Simulation summary

According to HSEsol, orthorhombic MgY₃Pd₂CuAl₂ in Amm2 has a calculated E_gap of 0.00 eV.
According to PBE0, a Cu-for-Pd substitution (CuPd) (6-fold site) in orthorhombic MgPd₃O₆ in Cmmm (substitution level 1/12) has a calculated HOMO-LUMO gap of 0.000 eV.
According to SG4, a (010) slab of La₅RuSn₂ (~12 Å thick, indexed on the ordered crystal's axes) has a near-Fermi-level density of states (DOS, window half-width ≈ 0.2 eV) of 0.976 states/eV per atom.
According to r2SCAN, tetragonal KRh₂P₂(101) in I4/mmm (film thickness 7.4 Å) has an average nearest-neighbor distance ⟨dNN⟩ of 2.509 Å, a slab thickness between the outermost nuclei of 6.465 Å and a minimum atomic pair distance r_min of 2.227 Å.
At the r2SCAN+SOC level, a Cd-for-Al substitution (CdAl) (site 1 of 2) in monoclinic Sc₄Al₃N₇ in C2/m (substitution level 1/9) shows an energy of substitution of 5.31 eV.
At the r2SCAN+rVV10 level, a B-for-Te substitution (BTe) in tetragonal Hf₃Te₂ in I4/mmm (10% B substitution) shows a near-Fermi-level density of states (DOS, window half-width ≈ 0.4 eV) of 0.513 states/eV per atom.
According to r2SCAN+rVV10, neutral Se on the Te site (SeTe) (site 3 of 6) in monoclinic Mo₄SSeTe₆ in Cm (relative to the pure elements, supercell of 24 atoms) has an E_form of -0.65 eV.
At the SCAN level, Pb substituting for Bi in BiTlF6 in R-3 (1 in 4) shows a net magnetic moment of the simulation cell (spin only) of 1 Bohr magnetons and a maximum local spin moment of 0.302 Bohr magnetons.
At the PBEsol+DMFT level, Al substituting for Ga in NbZn2Ga in P4/mmm (1 in 8) shows a largest persistent d-electron local moment in the paramagnet of 0.077 Bohr magnetons and an instantaneous d-shell moment (maximum over sites) of 1.726 Bohr magnetons.
According to LDA, a neutral interstitial O atom (Oᵢ) in tetragonal Ga₂Al₃P₅ in I-4m2 (relative to the pure elements, supercell of 50 atoms) (remark: doubtful: it includes the strain energy of another functional's geometry) has an E_form of -2.37 eV.
According to PBE0, monoclinic Rb₂ZrCl₂I₄ in C2/m has a calculated largest energy gap near the Fermi level of 3.655 eV and a calculated HOMO-LUMO gap of 3.655 eV.
According to r2SCAN+D3(BJ), hexagonal Zr₄GeC₂As(11-20) in P-6m2 (film thickness 6.7 Å) has a surface energy of 2.28 J m⁻².
According to AM05, Hf3ZrMo4Si4 in Pm (remark: doubtful: it includes the strain energy of another functional's geometry) has a mixing energy relative to HfMoSi and ZrMoSi in the Pnma structure of 0.452 meV per atom.
According to AM05, a Hf-for-Cu substitution (HfCu) in orthorhombic La₂Cu₂O₅ in Pbam (substitution level 1/8) has a near-Fermi-level density of states (DOS, window half-width ≈ 0.4 eV) of 0.207 states/eV per atom.
At the HSE06 level, the (010) surface of NbVMo2B4 in Amm2 (6.3 Å film) shows a workfunction of 4.23 eV.
At the HISS+SOC level, Pb4Cd2S3Se3 in C2/m shows a calculated E_gap of 0.93 eV.